DFT results

- BaAu2GeSe4 in I222, 300 K: r²SCAN+rVV10 frequency at which the normalised accumulated lattice thermal conductivity reaches 50% 24 cm⁻¹, frequency at which the normalised accumulated lattice thermal conductivity reaches 90% 69 cm⁻¹
- Ba6IrP2Br3 in C2/m, at 300 K: r²SCAN+rVV10 frequency at which the normalised accumulated lattice thermal conductivity reaches 50% 36 cm⁻¹, frequency at which the normalised accumulated lattice thermal conductivity reaches 90% 80 cm⁻¹
- wurtzite AlN, 600 K: DFT (r2SCAN) frequency at which the normalised accumulated lattice thermal conductivity reaches 50% 204 cm⁻¹, frequency at which the normalised accumulated lattice thermal conductivity reaches 90% 417 cm⁻¹
- RbHoSe2 in R-3m, 600 K: r²SCAN+rVV10 frequency at which the normalised accumulated lattice thermal conductivity reaches 50% 51 cm⁻¹, frequency at which the normalised accumulated lattice thermal conductivity reaches 90% 103 cm⁻¹
- MnTa2Se4 in C2/m, 600 K: DFT (r2SCAN) frequency at which the normalised accumulated lattice thermal conductivity reaches 50% 50 cm⁻¹, frequency at which the normalised accumulated lattice thermal conductivity reaches 90% 134 cm⁻¹
- ordered Hg0.5Zn0.5S in I-42d, 300 K: DFT (r2SCAN) frequency at which the normalised accumulated lattice thermal conductivity reaches 50% 30 cm⁻¹, frequency at which the normalised accumulated lattice thermal conductivity reaches 90% 116 cm⁻¹
- Ag2PdO2 in Immm, 300 K: DFT (r2SCAN) frequency at which the normalised accumulated lattice thermal conductivity reaches 50% 112 cm⁻¹, frequency at which the normalised accumulated lattice thermal conductivity reaches 90% 254 cm⁻¹
- Sr4Mn3O10 in Cmce, 600 K: r²SCAN+U frequency at which the normalised accumulated lattice thermal conductivity reaches 50% 86 cm⁻¹, frequency at which the normalised accumulated lattice thermal conductivity reaches 90% 539 cm⁻¹
- olivine-type LiScSiO4, 300 K: DFT (r2SCAN) frequency at which the normalised accumulated lattice thermal conductivity reaches 50% 81 cm⁻¹, frequency at which the normalised accumulated lattice thermal conductivity reaches 90% 213 cm⁻¹
- La3ZnAlS7 in P63, at 600 K: DFT (r2SCAN) frequency at which the normalised accumulated lattice thermal conductivity reaches 50% 36 cm⁻¹, frequency at which the normalised accumulated lattice thermal conductivity reaches 90% 99 cm⁻¹
- LaBS3 in Pna21, at 600 K: DFT (r2SCAN) frequency at which the normalised accumulated lattice thermal conductivity reaches 50% 41 cm⁻¹, frequency at which the normalised accumulated lattice thermal conductivity reaches 90% 102 cm⁻¹
- GaAl(BO3)2 in R-3, 300 K: DFT (r2SCAN) frequency at which the normalised accumulated lattice thermal conductivity reaches 50% 131 cm⁻¹, frequency at which the normalised accumulated lattice thermal conductivity reaches 90% 351 cm⁻¹
- M'-type DyTaO4, 600 K: DFT (r2SCAN) frequency at which the normalised accumulated lattice thermal conductivity reaches 50% 68 cm⁻¹, frequency at which the normalised accumulated lattice thermal conductivity reaches 90% 378 cm⁻¹
- Na2ZnGeO4 in Pc, 300 K: DFT (r2SCAN) frequency at which the normalised accumulated lattice thermal conductivity reaches 50% 53 cm⁻¹, frequency at which the normalised accumulated lattice thermal conductivity reaches 90% 147 cm⁻¹
- RhSbS3 in Pnma, at 300 K: DFT (r2SCAN) frequency at which the normalised accumulated lattice thermal conductivity reaches 50% 70 cm⁻¹, frequency at which the normalised accumulated lattice thermal conductivity reaches 90% 166 cm⁻¹
- Sr3ZnON2 in P4/mmm, 300 K: DFT (r2SCAN) frequency at which the normalised accumulated lattice thermal conductivity reaches 50% 74 cm⁻¹, frequency at which the normalised accumulated lattice thermal conductivity reaches 90% 174 cm⁻¹
- B2 PdCu, 600 K: DFT (r2SCAN) frequency at which the normalised accumulated lattice thermal conductivity reaches 50% 79 cm⁻¹, frequency at which the normalised accumulated lattice thermal conductivity reaches 90% 180 cm⁻¹
- K3BiO4 in P-1, 300 K: DFT (r2SCAN) frequency at which the normalised accumulated lattice thermal conductivity reaches 50% 35 cm⁻¹, frequency at which the normalised accumulated lattice thermal conductivity reaches 90% 144 cm⁻¹
- Zn2Al2S5 in P21, at 300 K: DFT (r2SCAN) frequency at which the normalised accumulated lattice thermal conductivity reaches 50% 40 cm⁻¹, frequency at which the normalised accumulated lattice thermal conductivity reaches 90% 72 cm⁻¹
- YbOBr in P4/nmm, at 600 K: r²SCAN+rVV10 frequency at which the normalised accumulated lattice thermal conductivity reaches 50% 79 cm⁻¹, frequency at which the normalised accumulated lattice thermal conductivity reaches 90% 457 cm⁻¹
- ZnIn2SnP4 in I-42m, 600 K: DFT (r2SCAN) frequency at which the normalised accumulated lattice thermal conductivity reaches 50% 50 cm⁻¹, frequency at which the normalised accumulated lattice thermal conductivity reaches 90% 99 cm⁻¹
- Fr2Ti2O5 in C2/m, 600 K: r²SCAN+U frequency at which the normalised accumulated lattice thermal conductivity reaches 50% 63 cm⁻¹, frequency at which the normalised accumulated lattice thermal conductivity reaches 90% 541 cm⁻¹
- LaCuTe2 in P21/c, 300 K: r²SCAN+rVV10 frequency at which the normalised accumulated lattice thermal conductivity reaches 50% 29 cm⁻¹, frequency at which the normalised accumulated lattice thermal conductivity reaches 90% 73 cm⁻¹
- Cu2BeSiTe4 in I-42m, 600 K: r²SCAN+rVV10 frequency at which the normalised accumulated lattice thermal conductivity reaches 50% 38 cm⁻¹, frequency at which the normalised accumulated lattice thermal conductivity reaches 90% 81 cm⁻¹